1. t-HfO2: r²SCAN mean electronic relative permittivity 4.729, long-wavelength refractive index (mean over directions) 2.175, birefringence (extraordinary less ordinary index) -0.109; vs lab value: HfO2 (phase not stated): electronic permittivity = 4 (from refractive index squared), refractive index = 2.122 (at 589 nm)